Simulation summary

Pt2Cu5Ge (Pbam, no. 55), neutral Cu-on-Pt antisite defect (Cu_Pt), calculated in a cell of 32 atoms by r2SCAN -> electronic density of states near the Fermi level (within about 0.4 eV) 0.323 states/eV per atom
Sc3Hf5N8 (R-3m, no. 166), neutral N vacancy (V_N) (next to 4 Hf and 2 Sc), calculated in a cell of 32 atoms by PBEsol -> electronic density of states near the Fermi level (within about 0.4 eV) 0.243 states/eV per atom
VIr6Rh (P4/mmm, no. 123), Fe-on-Ir substitution (Fe_Ir) (next to 8 Ir and 4 Rh), on 1 of 24 sublattice sites by vdW-DF2 -> electronic density of states near the Fermi level (within about 0.4 eV) 0.963 states/eV per atom, spin polarization near the Fermi level -2.37 %, total magnetization of the cell 2.559 μB, largest single-site spin moment (m_max) 2.316 μB
YGaAl2 (P4/mmm, no. 123) by MS-B86bl -> electronic density of states near the Fermi level (within about 0.4 eV) 0.342 states/eV per atom
SrLaY2Co (P2/m, no. 10), Zr-on-La substitution (Zr_La), on 1 of 6 sublattice sites by HSE06 -> electronic density of states near the Fermi level (within about 0.4 eV) 0.881 states/eV per atom
MoAl4 (Cm, no. 8) by r²SCAN+SOC -> electronic density of states near the Fermi level (within about 0.4 eV) 0.337 states/eV per atom
D03 Fe3Ge, Ni-on-Ge substitution (Ni_Ge), on 1 of 8 sublattice sites by r2SCAN -> electronic density of states near the Fermi level (within about 0.4 eV) 0.804 states/eV per atom, spin polarization near the Fermi level -54.95 %, total magnetization of the cell 60.5 μB, largest single-site spin moment (m_max) 2.740 μB
ZrNbB2 (C2, no. 5), C-on-B substitution (C_B) (9-fold site), on 1 of 14 sublattice sites by r2SCAN -> electronic density of states near the Fermi level (within about 0.4 eV) 0.331 states/eV per atom
ordered YNi2Ge1.5Si0.5 (P-4m2, no. 115), neutral Ge-on-Ni antisite defect (Ge_Ni) (site 1 of 3), calculated in a cell of 30 atoms by PBEsol -> electronic density of states near the Fermi level (within about 0.4 eV) 0.443 states/eV per atom
Ta8W (I4/mmm, no. 139), neutral H interstitial (H_i), calculated in a cell of 27 atoms by HSE06 -> electronic density of states near the Fermi level (within about 0.4 eV) 0.906 states/eV per atom
Hf3ZrN3 (R3m, no. 160), B-on-N substitution (B_N) (site 3 of 3), on 1 of 12 sublattice sites by PBEsol -> electronic density of states near the Fermi level (within about 0.4 eV) 0.450 states/eV per atom
BaZn2Bi2 (I4/mmm, no. 139) by AM05 -> electronic density of states near the Fermi level (within about 0.4 eV) 0.255 states/eV per atom
NbS (P-3m1), B substituting for S, 1 in 18 by r2SCAN -> electronic density of states near the Fermi level (within about 0.4 eV) 0.584 states/eV per atom
La2FeZnC (P4/mmm, no. 123), Cd-on-Zn substitution (Cd_Zn), on 1 of 6 sublattice sites by HISS (remark: doubtful: the cells may be in different spin or electronic states, so their differences needn't come from the stated change) -> electronic density of states near the Fermi level (within about 0.4 eV) 0.530 states/eV per atom
Ti5O9 (P-1, no. 2) by vdW-DF2 -> electronic density of states near the Fermi level (within about 0.4 eV) 0.576 states/eV per atom, spin polarization near the Fermi level 22.14 %, largest single-site spin moment (m_max) 0.472 μB
W3Rh5 (Amm2, no. 38), neutral Rh-on-W antisite defect (Rh_W) (site 3 of 3), calculated in a cell of 32 atoms by r²SCAN+SOC -> electronic density of states near the Fermi level (within about 0.4 eV) 0.742 states/eV per atom
Zr2Pt3NiSi4 (P-4m2, no. 115), neutral Pt vacancy (V_Pt) (5-fold site), calculated in a cell of 40 atoms by HSE12 -> electronic density of states near the Fermi level (within about 0.4 eV) 0.241 states/eV per atom
Ta2NbW5Ge2Si14 (P4mm, no. 99), widely separated impurity pair by PBEsol -> electronic density of states near the Fermi level (within about 0.4 eV) 0.234 states/eV per atom, energy change ΔE on forming the pair from isolated defects -0.021 eV
Sc8C4N (R-3m), Si substituting for C (site 2 of 2), 6.25% Si by r²SCAN+rVV10 (remark: doubtful: the average over energy may be far from the value at the Fermi level itself, and can even change the other way) -> electronic density of states near the Fermi level (within about 0.4 eV) 0.524 states/eV per atom
modified-fluorite ruthenia, Ir-on-Ru substitution (Ir_Ru), on 1 of 8 sublattice sites by r²SCAN-L -> electronic density of states near the Fermi level (within about 0.4 eV) 0.495 states/eV per atom
Ti2OF5 (Imm2, no. 44) by optB88-vdW -> electronic density of states near the Fermi level (within about 0.4 eV) 0.440 states/eV per atom, spin polarization near the Fermi level 60.54 %, largest single-site spin moment (m_max) 0.475 μB
1T-NbTe2 (P-3m1), Ti substituting for Nb, 1 in 9 by r²SCAN+D3(BJ) -> electronic density of states near the Fermi level (within about 0.4 eV) 0.575 states/eV per atom
VAu3 (I4/mmm, no. 139), neutral Au-on-vanadium antisite defect (Au_V), calculated in a cell of 32 atoms by r²SCAN-L -> electronic density of states near the Fermi level (within about 0.4 eV) 0.712 states/eV per atom, spin polarization near the Fermi level 8.93 %, total magnetization of the cell 2.999 μB, largest single-site spin moment (m_max) 2.394 μB
WMoIrRh (Pmmm, no. 47), Au-on-Rh substitution (Au_Rh), on 1 of 8 sublattice sites by HSE06 -> electronic density of states near the Fermi level (within about 0.4 eV) 0.387 states/eV per atom
La2MnIr4As3 (P-4m2, no. 115) by PBEsol (remark: not the ground state) -> electronic density of states near the Fermi level (within about 0.4 eV) 0.581 states/eV per atom, spin polarization near the Fermi level 3.98 %, largest single-site spin moment (m_max) 2.223 μB
NbMo7 (P4/mmm, no. 123) by r2SCAN -> electronic density of states near the Fermi level (within about 0.4 eV) 0.503 states/eV per atom
CaPdSi (P21/c), Pt substituting for Pd, 1 in 8 by HSE03 -> electronic density of states near the Fermi level (within about 0.4 eV) 0.308 states/eV per atom
Au4AgCu2 (Pbam, no. 55), neutral Cu-on-Ag antisite defect (Cu_Ag), calculated in a cell of 28 atoms by HSE06 -> electronic density of states near the Fermi level (within about 0.4 eV) 0.247 states/eV per atom
TiAl3-type TaPd3, Be-on-Pd substitution (Be_Pd) (site 2 of 2), on 1 of 27 sublattice sites by vdW-DF3-opt1 -> electronic density of states near the Fermi level (within about 0.4 eV) 0.428 states/eV per atom
MnAu2Ga (Fm-3m, no. 225), Cd-on-Ga substitution (Cd_Ga), on 1 of 8 sublattice sites by r2SCAN -> electronic density of states near the Fermi level (within about 0.4 eV) 0.345 states/eV per atom, spin polarization near the Fermi level -22.69 %, total magnetization of the cell 34.32 μB, largest single-site spin moment (m_max) 4.295 μB
Nb2Zn3Ga (R-3m, no. 166) by r²SCAN+SOC -> electronic density of states near the Fermi level (within about 0.4 eV) 0.407 states/eV per atom
2H-NbS2 (P63/mmc), Se substituting for Nb, 1 in 8 by r²SCAN+D3(BJ) (remark: doubtful: the cells may differ in a second way, such as a distortion that only some of them made, so their differences needn't come from the stated change) -> electronic density of states near the Fermi level (within about 0.4 eV) 0.510 states/eV per atom